First-principles data

interstitial H in amorphous In2O3, 180-atom sample no. 7, Fermi level at the conduction band minimum, against ½H2; DD-PBE0 (remark: a learned potential made the glass; not checked against measurements); min. E_f over sites (charge state +1) -1.25 eV
H_i defect in amorphous In-Si oxide, cation ratio In:Si = 14:1, 152-atom sample no. 2, Fermi level at the conduction band minimum, against ½H2; HISS (remark: a learned potential made the glass; not checked against measurements; includes a lasting rearrangement of the glass); defect formation energy at the lowest-energy site (q = -1, OH beside two trapped electrons) -0.08 eV
H_i defect in amorphous In-Ge oxide, cation ratio In:Ge = 5:1, 155-atom sample no. 5, Fermi level at the conduction band minimum, against ½H2; HSE06 hybrid DFT (remark: a learned potential made the glass; not checked against measurements; includes a lasting rearrangement of the glass); defect formation energy at the lowest-energy site (q = -1, OH beside two trapped electrons) 0.02 eV
H_i defect in amorphous Sn-Zn oxide, cation ratio Sn:Zn = 1:1, 155-atom sample no. 2, Fermi level at the conduction band minimum, against ½H2; HSE06 (relaxed in HSE06) (remark: a learned potential made the glass; not checked against measurements; includes a lasting rearrangement of the glass); defect formation energy at the lowest-energy site (q = -1, OH beside two trapped electrons) -0.23 eV
interstitial H in a non-crystalline In-Ga-Zn mixed oxide (In:Ga:Zn = 2:1:3 by moles of metal), 162-atom sample no. 4, Fermi level at the conduction band minimum, against ½H2; HISS (remark: a learned potential made the glass; not checked against measurements); formation energy at the most stable site in charge state -1 (hydride only at charge -1) 0.44 eV
H_i defect in amorphous In-Zn oxide, cation ratio In:Zn = 1:1, 162-atom sample no. 5, Fermi level at the conduction band minimum, against ½H2; HSE06 (relaxed in HSE06) (remark: a learned potential made the glass; not checked against measurements; includes a lasting rearrangement of the glass); defect formation energy at the lowest-energy site (q = -1, OH beside two trapped electrons) 0.27 eV
interstitial H in a non-crystalline In-Sn-Zn mixed oxide (In:Sn:Zn = 4:1:1 by moles of metal), 150-atom sample no. 6, Fermi level at the conduction band minimum, against ½H2; r2SCAN meta-GGA (remark: a learned potential made the glass; not checked against measurements); min. E_f over sites (charge state +1) -1.69 eV; formation energy at the most stable site in charge state -1 (hydride only at charge -1) 1.53 eV
interstitial H in a non-crystalline In-Hf-Zn mixed oxide (In:Hf:Zn = 3:1:2 by moles of metal), 145-atom sample no. 6, Fermi level at the conduction band minimum, against ½H2; HSE06 hybrid DFT (remark: a learned potential made the glass; not checked against measurements); min. E_f over sites (charge state +1) -1.24 eV; formation energy at the most stable site in charge state -1 (hydride only at charge -1) 0.37 eV
H_i defect in amorphous In-Ti oxide, cation ratio In:Ti = 5:1, mean over samples, Fermi level at the conduction band minimum, against ½H2; HSE06 hybrid DFT (remark: a learned potential made the glass; not checked against measurements; single trapped electrons weren't searched, and may be lower in hybrids); min. E_f over sites (charge state +1) -1.11 eV; formation energy at the most stable site in charge state -1 (hydride only at charge -1) 0.68 eV
interstitial H in a non-crystalline In-Ga-Mg mixed oxide (In:Ga:Mg = 1:1:1 by moles of metal), 154-atom sample no. 6, Fermi level at the conduction band minimum, against ½H2; HSE06 (relaxed in HSE06) (remark: a learned potential made the glass; not checked against measurements; includes a lasting rearrangement of the glass); defect formation energy at the lowest-energy site (q = -1, OH beside two trapped electrons) -0.81 eV
a-InGaZnO₄:H_i, 168-atom sample no. 8, Fermi level at the conduction band minimum, against ½H2; HISS (remark: a learned potential made the glass; not checked against measurements); formation energy at the most stable site in charge state -1 (hydride only at charge -1) 0.45 eV
interstitial H in a non-crystalline In-Al-Zn mixed oxide (In:Al:Zn = 3:1:2 by moles of metal), 154-atom sample no. 3, Fermi level at the conduction band minimum, against ½H2; DD-PBE0 (remark: a learned potential made the glass; not checked against measurements); min. E_f over sites (charge state +1) -0.89 eV; formation energy at the most stable site in charge state -1 (hydride only at charge -1) 0.33 eV; defect formation energy at the lowest-energy site (q = -1, OH beside two trapped electrons) -0.19 eV